| crystal | space group | method | remark | photon energy at which the direct absorption coefficient reaches 1 μm⁻¹ [eV] | calculated E_onset − Eg [eV] | photon energy at which the direct absorption coefficient reaches 10 μm⁻¹ [eV] | α_direct at λ = 589 nm [per μm] | limiting efficiency of a 0.5-micrometre-thick solar cell based on the direct absorption spectrum [%] |
|---|---|---|---|---|---|---|---|---|
| F7 Fr1 Hg3 | C2/m, no. 12 | r2SCAN shifted to the HSE06 gap | - | 3.47 | 0.55 | 4.80 | 0.00 | 1.8 |
| Na2 O7 Te1 U1 | Ama2, no. 40 | r2SCAN shifted to the HSE06 gap | - | 3.92 | 0.05 | 4.28 | 0.00 | 0.1 |
| K2Cd(CO3)2 | R-3m | r2SCAN shifted to the HSE06 gap | - | 6.04 | 1.44 | 6.60 | 0.00 | 0.0 |
| Ag1 F6 Sb1 | R-3, no. 148 | r2SCAN shifted to the HSE06 gap | - | 4.16 | 0.36 | 5.25 | 0.00 | 0.0 |
| Cr2 Cs1 F11 Ra2 | I4/mmm, no. 139 | r2SCAN+U shifted to the HSE06 gap | - | 6.88 | 1.02 | 6.91 | 0.00 | 0.0 |
| Ag1 F3 Zn1 | Cmcm, no. 63 | r2SCAN shifted to the HSE06 gap | - | 4.28 | 0.75 | 6.22 | 0.00 | 0.0 |
| B1 Ba1 Be2 F3 O3 | P63, no. 173 | r2SCAN shifted to the HSE06 gap | - | 8.65 | 0.42 | 9.77 | 0.00 | 0.0 |
| Cu2 Gd1 O4 Tm1 | P-3m1, no. 164 | r2SCAN shifted to the HSE06 gap | 4f levels left out | 4.05 | 0.10 | 4.08 | 0.00 | 0.0 |
| In1 La1 O6 Te1 | P312, no. 149 | r2SCAN shifted to the HSE06 gap | - | 5.23 | 0.55 | 5.77 | 0.00 | 0.0 |
| Ga2 O6 Si1 Sr1 | C2/c, no. 15 | r2SCAN shifted to the HSE06 gap | - | 5.16 | 0.33 | 6.18 | 0.00 | 0.0 |
| π-ErBO3 | - | r2SCAN shifted to the HSE06 gap | 4f levels left out | 7.64 | 0.20 | 7.99 | 0.00 | 0.0 |
| B6 Ba2 Ca1 O12 | R-3c, no. 167 | r2SCAN shifted to the HSE06 gap | - | 7.30 | 0.53 | 8.26 | 0.00 | 0.0 |
| Bi1 Nb1 O4 | C2, no. 5 | r2SCAN shifted to the HSE06 gap + spin-orbit coupling | - | 3.99 | 0.46 | 4.33 | 0.00 | 0.0 |
| Cs2 F6 U1 | P-3m1, no. 164 | r2SCAN+U shifted to the HSE06 gap | - | 6.13 | 2.55 | 6.52 | 0.00 | 0.0 |
| C3H11MnNO8P2 | P-1, no. 2 | r2SCAN+U+rVV10 shifted to the HSE06 gap | - | 6.50 | 0.97 | 8.01 | 0.00 | 0.0 |
| Cs1 F6 Ga1 Ni1 | Imma, no. 74 | r2SCAN+U shifted to the HSE06 gap | - | 6.37 | 0.43 | 8.31 | 0.00 | 0.0 |
| F4 Fe1 Zn1 | Cmmm, no. 65 | r2SCAN+U shifted to the HSE06 gap | - | 4.85 | 2.00 | 7.18 | 0.00 | 0.0 |
| Mo1 Na1 O8 S2 | P-3, no. 147 | r2SCAN+U shifted to the HSE06 gap | - | 4.81 | 0.84 | 5.24 | 0.00 | 0.0 |
| C8H8BrN3O2S | P-1 | r2SCAN+rVV10 shifted to the HSE06 gap | - | 3.88 | 0.03 | 3.96 | 0.00 | 0.1 |
| Fe2(NH3)10OCl4·8NH3 | P-1, no. 2 | r2SCAN+U+rVV10 shifted to the HSE06 gap | - | 4.14 | 0.15 | 4.63 | 0.00 | 0.0 |
| Au1 Cs1 O8 Se2 | C2/m, no. 12 | r2SCAN shifted to the HSE06 gap | - | 3.74 | 0.55 | 3.80 | 0.00 | 0.5 |
| B2 H8 Yb1 | Fddd, no. 70 | r2SCAN shifted to the HSE06 gap | - | 2.82 | 0.07 | 3.49 | 0.00 | 6.6 |
| weberite-type Ho3TaO7 | - | r2SCAN shifted to the HSE06 gap | 4f levels left out | 5.50 | 0.39 | 6.03 | 0.00 | 0.0 |
| BaGaTaO5 | C2/c | r2SCAN shifted to the HSE06 gap | - | 5.38 | 0.34 | 5.80 | 0.00 | 0.0 |